V2Pd5Cu [P4/mmm]; r²SCAN; magnetic moment per atom 0.00 μB/atom
nitratine (sodium nitrate) [R3̄c]; r²SCAN; magnetic moment per atom 0.00 μB/atom
cobalt(II) selenide [P3̄m1]; r2SCAN+rVV10 (remark: the magnetic order is undecided); magnetic moment per atom 0.00 μB/atom
TiTa3WB5O20 [Imm2]; HSE; magnetic moment per atom 0.00 μB/atom
SrScCoRuAg [Cmcm]; r²SCAN (remark: the magnetic order is undecided); magnetic moment per atom 0.30 μB/atom
Ni₄Si₃ [I4/mmm]; r²SCAN; magnetic moment per atom 0.00 μB/atom
Ta₂VO₇ [C2/c]; r2SCAN+U+rVV10 (remark: the magnetic order is undecided); magnetic moment per atom 0.10 μB/atom
K3Au3Bi2 [R-3m]; r2SCAN+rVV10; magnetic moment per atom 0.00 μB/atom
YBi₂SbTe₆ [C2/m]; r2SCAN+rVV10; magnetic moment per atom 0.00 μB/atom
beta-HgS [F-43m]; r2SCAN+rVV10; magnetic moment per atom 0.00 μB/atom
LiMn₂SbN [P4/mmm]; r²SCAN; magnetic moment per atom 0.00 μB/atom
IrIn₂ [Fm3̄m]; r²SCAN; magnetic moment per atom 0.00 μB/atom
K₇Mg₃Os₂Ta₂O₁₂F₉ [P4/nmm]; r2SCAN+rVV10; magnetic moment per atom 0.00 μB/atom
Sc₉Ti₁₃N₂₆ [C2/m]; r²SCAN; magnetic moment per atom 0.00 μB/atom
Sc3AsSe6 [F222]; r2SCAN+rVV10; magnetic moment per atom 0.00 μB/atom
FeGa₂Al [P4̄2₁m]; r²SCAN; magnetic moment per atom 0.00 μB/atom
Fe₂Al₅Ge₃ [P3m1]; r²SCAN (remark: the magnetic order is undecided); magnetic moment per atom 0.12 μB/atom
Zr3MoN5 [Pmc21]; r²SCAN; magnetic moment per atom 0.00 μB/atom
1T-vanadium diselenide; r2SCAN+rVV10 (remark: the magnetic order is undecided); magnetic moment per atom 0.36 μB/atom
Mn₂BeSi₃ [P4/mmm]; r²SCAN (remark: the magnetic order is undecided); magnetic moment per atom 0.01 μB/atom
IrV2O7 [P21/m]; r2SCAN+rVV10 (remark: the magnetic order is undecided); magnetic moment per atom 0.00 μB/atom
Th₃Fe₁₄Be [P6̄2m]; r²SCAN; magnetic moment per atom 1.77 μB/atom
YCo [R3̄m]; r²SCAN; magnetic moment per atom 0.00 μB/atom [observed: YCo (amorphous): saturation moment per atom = 0.3 μB (film, 4.2 K)]
Na3LiFe4O12 [R-3]; r²SCAN; magnetic moment per atom 0.00 μB/atom
Na₂Zr₂As₂O [I4/mmm]; r²SCAN; magnetic moment per atom 0.00 μB/atom
KBa₃Sr₄Ta₂V₆O₂₄ [R3̄m]; r²SCAN; magnetic moment per atom 0.17 μB/atom
Mg₃NiSb [P2]; r2SCAN+rVV10 (remark: the magnetic order is undecided); magnetic moment per atom 0.04 μB/atom
NaV4S8 [Cm]; r²SCAN; magnetic moment per atom 0.38 μB/atom
PtGa₂SiS₆ [P2₁/c]; HSE06+D3; magnetic moment per atom 0.00 μB/atom
AuSiAs [R3m]; r2SCAN+rVV10; magnetic moment per atom 0.00 μB/atom
Ca2MgBe6Al3P9 [P63]; r²SCAN; magnetic moment per atom 0.00 μB/atom
Sc₂Ni₆Ga₅ [Pm3̄]; r²SCAN; magnetic moment per atom 0.00 μB/atom